Formula, Symmetry, System, Theory, Remark, Result
cubic YIn₃N₄, Pm3̄m, "neutral antisite In on the Y sublattice, supercell of 32 atoms", DFT (PBEsol), -, N(E) within ~0.4 eV of EF 0.220 states/eV per atom
monoclinic HfPd₅Cu₂, C2/m, "neutral Hf monovacancy, supercell of 32 atoms", r²SCAN+SOC, -, N(E) within ~0.4 eV of EF 0.650 states/eV per atom
monoclinic Ca₄Au₅Si₃, Cm, -, HSE12s, "doubtful: the average over energy may be far from the value at the Fermi level itself, and can even change the other way", N(E) within ~0.4 eV of EF 0.262 states/eV per atom
CuAl2-type dichromium boride, -, "substitutional Cl on the B site, substitution level 1/8", DFT (PBEsol), -, N(E) within ~0.4 eV of EF 0.854 states/eV per atom
trigonal Ta₅NbC₆, P3̄m1, "neutral Nb monovacancy, supercell of 48 atoms", BEEF-vdW, -, N(E) within ~0.4 eV of EF 0.305 states/eV per atom
monoclinic Pt₃Ni₅GeSi₃, Pm, "neutral Pt monovacancy (10-fold site), supercell of 24 atoms", rev-vdW-DF2, -, N(E) within ~0.4 eV of EF 0.277 states/eV per atom
tetragonal NbW₃Mo₂, P4/mmm, "neutral Mo monovacancy, supercell of 24 atoms", r2SCAN meta-GGA, -, N(E) within ~0.4 eV of EF 0.548 states/eV per atom
orthorhombic HfTi₃N, Pmn2₁, "neutral N monovacancy, supercell of 30 atoms", r²SCAN+SOC, -, N(E) within ~0.4 eV of EF 0.799 states/eV per atom
hexagonal W₂Fe₃P, P6₃/mmc, "neutral antisite Fe on the P sublattice, supercell of 36 atoms", optPBE-vdW, -, N(E) within ~0.4 eV of EF 1.168 states/eV per atom; spin polarization near the Fermi level -25.74 %; total spin moment per cell 25.17 μB; largest on-site spin moment 1.402 μB
MgScPt, Pnma, -, r²SCAN-L, -, N(E) within ~0.4 eV of EF 0.650 states/eV per atom
YZn2Al2, I4/mmm, -, r2SCAN meta-GGA, -, N(E) within ~0.4 eV of EF 0.261 states/eV per atom
hexagonal VNi₂Ga, P6₃/mmc, -, r²SCAN+rVV10, -, N(E) within ~0.4 eV of EF 0.730 states/eV per atom